[r2SCAN+rVV10] AsH3 adsorbed on dried amorphous SiO2, with strained, exposed Si and 1.4 free OH per nm², coverage 0.69 per nm², intact (remark: one small patch, and a learned potential made the glass; the surface is metastable, as it has a lower form): shortest bond length between an As atom of the adsorbate and an Si atom of the surface = 2.51 angstrom, maximum change in As–H bond length upon adsorption = -0.020 angstrom